* extra Ni atom in H-free amorphous silicon oxycarbide with 9% C, averaged over the lowest-energy site in each cell: r2SCAN meta-GGA (remark: not checked against measurements; the glass is a bond-switching model) ε(1+/2+) − Ev 1.00 eV, ε(0/1+) − Ev 2.31 eV, ε(1-/0) − Ev 3.61 eV
* interstitial Mo inside the layer in free-standing monolayer 2H-WS2: r²SCAN+rVV10 + SOC (remark: the same atoms are lower as another defect; such values missed their lab check) ε(0/1+) − Ev -0.11 eV, Ec − ε(0/1+) 1.82 eV, Fermi-level position of the +1/0 charge-state transition, with the vacuum level as zero -5.84 eV, ε(1-/0) − Ev 1.89 eV, Ec − ε(1-/0) -0.18 eV, Fermi-level position of the 0/-1 charge-state transition, with the vacuum level as zero -3.83 eV
* alpha-Al2O3, vacancy-Mg pair (V_Al–Mg_Al), ground-state structure at each charge state q: DD-r²SCAN (remark: the pair may not be bound; not checked against measurements) ε(3-/2-) − Ev 2.95 eV, pressure coefficient of ε(-2/-3) − EV 8 meV/GPa, pressure coefficient of EC − ε(-2/-3) 43 meV/GPa
* Pb2ZrTiO6 [R3m, no. 160], Pd substitutional on Pb, 3a site, CN = 9 (O), d_avg = 2.77 Å: DD-RSH-CAM (remark: a lower state may be missing; less sure for a partly filled d or f shell; a charge may not be stable) ε(1+/2+) − Ev 0.78 eV, Ec − ε(1+/2+) 3.64 eV, ε(0/1+) − Ev 0.85 eV, Ec − ε(0/1+) 3.57 eV
* alpha-quartz SiO2, P-B pair (P_Si–B_Si), total magnetic moment 0 μB for q = 0 and 1 μB for q = -1, metastable configuration at q = 0: HSE06 hybrid DFT (remark: one charge is never the lowest (negative U)) ε(1-/0) − Ev 7.50 eV, Ec − ε(1-/0) 0.32 eV
* beta-Ga2O3, vacancy-N pair (V_Ga–N_O), with the Ga site 4-coordinated by O (⟨d⟩ = 1.84 Å) and the O site 3-coordinated by Ga (⟨d⟩ = 1.87 Å), net spin moment 2 μ_B at q = 0, 1 μ_B at q = -1: DD-r²SCAN (remark: one charge is never the lowest (negative U)) ε(1-/0) − Ev 3.73 eV, Ec − ε(1-/0) 1.81 eV
* In3AlAs4 [P-43m, no. 215], Bi substitutional on Al, chemically ordered alloy: G₀W₀@r²SCAN + r²SCAN+rVV10 relaxation energies (remark: spin-orbit coupling matters here, and is left out; not converged with the cell's size; not checked against measurements) ε(0/1+) − Ev 0.68 eV
* cobalt interstitial in amorphous Zr2Al2O7, averaged over the lowest-energy site in each cell: r²SCAN+rVV10 on r²SCAN geometries (remark: not checked against measurements; a learned potential made the glass; charge or spin leaves the guest in some cells) ε(0/1+) − Ev 3.52 eV, ε(1-/0) − Ev 3.58 eV
* 2H-AlN, vacancy-Hf pair (V_N–Hf_Al), μ_tot(q = +1) = 1 μB, μ_tot(q = 0) = 2 μB: HISS (remark: this method missed its lab check) ε(0/1+) − Ev 3.85 eV, Ec − ε(0/1+) 2.77 eV
* stibnite Sb2S3 [Pnma, no. 62], P interstitial defect: DD-RSH-CAM (remark: a lower state may be missing; this method missed its lab check) ε(1+/3+) − Ev 0.98 eV, Ec − ε(1+/3+) 0.83 eV, ε(1-/1+) − Ev 1.11 eV, Ec − ε(1-/1+) 0.70 eV
* Zn4SeS3 [P-43m, no. 215], Ag substitutional on Zn, chemically ordered alloy: DD-RSH-CAM (remark: a charge may not be stable; less sure for a partly filled d or f shell; a lower state may be missing; this method missed its lab check) ε(0/1+) − Ev 0.17 eV, Ec − ε(0/1+) 3.54 eV, ε(1-/0) − Ev 0.95 eV, Ec − ε(1-/0) 2.76 eV
* cubic Sc2O3, Sc-site vacancy, Sc site with 6 O ligands, mean bond length 2.12 Å, net spin moment 0 μB when the charge is +1 and 1 μB when it is 0: HSE06 hybrid DFT (remark: the spin is unsure; may be a broken-symmetry spin state) ε(0/1+) − Ev 0.90 eV, Ec − ε(0/1+) 4.81 eV